Formula	Case	Method	Remark	Result
low-density amorphous InGaZnO$_{4}$ (5.53 g/cm³)	In atom (bonded to 5 O; 3.86 Å from the defect) at interstitial H (charge -1; as a hydroxyl; nearest metals Ga at 2.4 Å, Zn at 2.5 Å, In at 3.1 Å, Ga at 3.4 Å and Zn at 3.6 Å)	LAK on r2SCAN geometries	such values missed their lab check, which had only other elements; a learned potential made the glass; metals trap two of the electrons, and in HSE06 such forms are almost never as stable as charge +1; includes a lasting rearrangement of the glass	quadrupole coupling C_Q of ¹¹⁵In -247 MHz
amorphous In-Ga-Zn oxide (In:Ga:Zn = 3:1:1)	In atom (bonded to 5 O; 3.75 Å from the defect) at an O vacancy (charge +2; the missing O was bonded to 1 In and 3 Zn; nearest metals Zn at 2.2 Å, Zn at 2.6 Å, In at 2.7 Å, Zn at 2.7 Å and Zn at 3.3 Å)	HSE06 on r2SCAN geometries	such values missed their lab check, which had only other elements; a learned potential made the glass	quadrupole coupling C_Q of ¹¹⁵In 203 MHz
amorphous 5:1:3 indium-gallium-zinc oxide	In atom (with a share of the trapped electrons; neighbours O at 2.15, 2.15, 2.22 and 2.28 Å; nearest metal Ga at 2.67 Å; 2.69 Å from the defect) at interstitial H (charge -1; as a hydroxyl; nearest metals Ga at 2.4 Å, In at 2.4 Å, In at 2.7 Å, Ga at 2.9 Å and In at 2.9 Å)	LAK on r2SCAN geometries	such values missed their lab check, which had only other elements; a learned potential made the glass; the structure isn't a minimum in HSE06; metals trap two of the electrons, and in HSE06 such forms are almost never as stable as charge +1; includes a lasting rearrangement of the glass	quadrupole coupling C_Q of ¹¹⁵In -305 MHz; field-gradient asymmetry η 0.55
amorphous 2:1:1 indium-gallium-zinc oxide	In atom (with a share of the trapped electrons; neighbours O at 2.12, 2.15, 2.18 and 2.29 Å; nearest metal Ga at 2.66 Å; 1.68 Å from the defect) at an O vacancy holding one H (charge -1; as H on metal; the missing O was bonded to 3 In and 1 Zn; nearest metals Ga at 1.6 Å, In at 1.7 Å, In at 2.4 Å, Zn at 3.0 Å and In at 3.6 Å)	LAK on r2SCAN geometries	such values missed their lab check, which had only other elements; a learned potential made the glass; metals trap two of the electrons, and in HSE06 such forms are almost never as stable as charge +1	quadrupole coupling C_Q of ¹¹⁵In -220 MHz; field-gradient asymmetry η 0.47
amorphous In-Ga-O with In:Ga = 1:1	In atom (bonded to 5 O; 3.55 Å from the defect) at interstitial H (charge -1; as H on metal; nearest metals Ga at 1.8 Å, In at 2.0 Å, In at 2.7 Å, In at 3.1 Å and In at 3.4 Å)	LAK on r2SCAN geometries	such values missed their lab check, which had only other elements; a learned potential made the glass; usually not the lowest form at this charge; includes a lasting rearrangement of the glass	quadrupole coupling C_Q of ¹¹⁵In -212 MHz
non-crystalline In$_{2}$O$_{3}$	In atom (bonded to 6 O; 3.24 Å from the defect) at interstitial H (charge -1; as a hydroxyl; nearest metals In at 2.7 Å, In at 2.8 Å, In at 2.9 Å, In at 3.0 Å and In at 3.1 Å)	DFT-r2SCAN	such values missed their lab check, which had only other elements; a learned potential made the glass; it may ionize in a larger cell; metals trap two of the electrons, and in HSE06 such forms are almost never as stable as charge +1	quadrupole coupling C_Q of ¹¹⁵In 94 MHz; field-gradient asymmetry η 0.41
amorphous 4:1:1 indium-gallium-zinc oxide	In atom (bonded to 6 O; 2.89 Å from the defect) at interstitial H (charge -1; as H on metal; nearest metals In at 1.8 Å, In at 2.0 Å, In at 2.9 Å, In at 3.0 Å and Ga at 3.0 Å)	DFT-r2SCAN	such values missed their lab check, which had only other elements; a learned potential made the glass; usually not the lowest form at this charge	quadrupole coupling C_Q of ¹¹⁵In -175 MHz; field-gradient asymmetry η 0.64
amorphous In-Zn-O with In:Zn = 5:1	In atom (bonded to 5 O and 1 H; to 6 O without the defect; 1.99 Å from the defect) at an O vacancy holding one H (charge +1; as H on metal; the missing O was bonded to 4 In and 1 Zn; nearest metals Zn at 1.9 Å, In at 2.4 Å, In at 2.6 Å, In at 2.8 Å and In at 2.8 Å)	LAK on r2SCAN geometries	such values missed their lab check, which had only other elements; a learned potential made the glass	quadrupole coupling C_Q of ¹¹⁵In 200 MHz
amorphous 1:2:1 indium-gallium-zinc oxide	In atom (bonded to 6 O; 3.93 Å from the defect) at interstitial H (charge -1; as H on metal; nearest metals In at 1.8 Å, Ga at 2.2 Å, Ga at 2.7 Å, Zn at 3.1 Å and In at 3.1 Å)	LAK on r2SCAN geometries	such values missed their lab check, which had only other elements; a learned potential made the glass; usually not the lowest form at this charge	quadrupole coupling C_Q of ¹¹⁵In 223 MHz
amorphous 3:1:2 indium-gallium-zinc oxide	In atom (bonded to 5 O at 2.09 to 2.19 Å), pristine structure from quench run 3	LAK on r2SCAN geometries	such values missed their lab check, which had only other elements; a learned potential made the glass; the sign means little, as η is near 1	quadrupole coupling C_Q of ¹¹⁵In 218 MHz
amorphous In-Ga-Zn oxide (In:Ga:Zn = 4:2:3)	In atom (bonded to 6 O at 2.05 to 2.33 Å), defect-free, quenched sample 2	HSE06 on r2SCAN geometries	such values missed their lab check, which had only other elements; a learned potential made the glass	quadrupole coupling C_Q of ¹¹⁵In -243 MHz
amorphous 10:1:1 indium-gallium-zinc oxide	In atom (bonded to 6 O; to 5 O without the defect; 1.65 Å from the defect) at an O vacancy (charge +2; the missing O was bonded to 3 In; nearest metals In at 1.7 Å, In at 2.3 Å, In at 2.4 Å, In at 3.1 Å and In at 3.3 Å)	DFT-r2SCAN	such values missed their lab check, which had only other elements; a learned potential made the glass; includes a lasting rearrangement of the glass	quadrupole coupling C_Q of ¹¹⁵In 265 MHz; field-gradient asymmetry η 0.16